Simulation summary

RhS$_2$ (rhodium disulphide) in Pnnm, orthorhombic; GGA-PBEsol; density of states within about 0.2 eV of the Fermi level: 0.712 states/eV per atom
cobalt palladium silicide Co$_2$PdSi$_6$ in I4/mmm, tetragonal; GGA-PBE; density of states within about 0.2 eV of the Fermi level: 0.283 states/eV per atom
VTiSi2 in Pmmm; LDA; density of states within about 0.2 eV of the Fermi level: 0.682 states/eV per atom; mean Fermi velocity: 3.888 10⁵ m/s
rutile WO2 in P42/mnm; r²SCAN (remark: doubtful); density of states within about 0.2 eV of the Fermi level: 0.272 states/eV per atom
A15 Nb$_3$Au, uniaxial strain ε = +4.5% along [110]; GGA-PBEsol; density of states within about 0.2 eV of the Fermi level: 1.375 states/eV per atom; energy relative to the unstrained cell: 15.24 meV/atom; uniaxial stress, positive in tension: 6.902 GPa
titanium nickel silicide TiNiSi$_4$ in Amm2, orthorhombic, pressure: 7.5 GPa; r²SCAN (remark: doubtful: the average over energy may be far from the value at the Fermi level itself, and can even change the other way); density of states within about 0.2 eV of the Fermi level: 0.511 states/eV per atom
Ti2CuAl in Cmmm; r²SCAN; density of states within about 0.2 eV of the Fermi level: 0.922 states/eV per atom; mean Fermi velocity: 3.200 10⁵ m/s
PtPd$_3$SiGe$_3$ in Pm, monoclinic, under biaxial strain of +1% in the (001) plane; GGA-PBE; density of states within about 0.2 eV of the Fermi level: 0.264 states/eV per atom; energy relative to the unstrained cell: 1.853 meV/atom; mean in-plane stress, positive in tension: 1.748 GPa
bismuth gallium nitride BiGaN$_2$ in R$\bar{3}$m, rhombohedral; r²SCAN; density of states within about 0.2 eV of the Fermi level: 0.060 states/eV per atom
palladium zinc selenide Pd$_5$ZnSe in P4/mmm, tetragonal; r²SCAN+rVV10; density of states within about 0.2 eV of the Fermi level: 0.259 states/eV per atom
NaBe2Ge2 in P4/nmm, on the lattice of CaBe2Ge2; SCAN; density of states within about 0.2 eV of the Fermi level: 0.285 states/eV per atom
intermetallic Ag$_5$AuIn$_2$ in C222, orthorhombic, uniaxial strain ε = -0.8% along [010]; LAK (remark: doubtful: the k-mesh, or the interpolation on it, may be too coarse); density of states within about 0.2 eV of the Fermi level: 0.289 states/eV per atom
RuNi in P4/mmm; GGA-PBE; density of states within about 0.2 eV of the Fermi level: 1.427 states/eV per atom; mean Fermi velocity: 3.553 10⁵ m/s
nickel indium antimonide Ni$_2$InSb in P2$_1$, monoclinic, pressure: 12 GPa; LDA (VWN); density of states within about 0.2 eV of the Fermi level: 0.406 states/eV per atom
ordered Ga$_{0.5}$In$_{0.5}$Sb in P3m1, trigonal; LDA (remark: doubtful); density of states within about 0.2 eV of the Fermi level: 0.029 states/eV per atom
cobalt palladium nickel germanide Co$_2$PdNiGe$_4$ in Pm, monoclinic; GGA-PBEsol; density of states within about 0.2 eV of the Fermi level: 0.415 states/eV per atom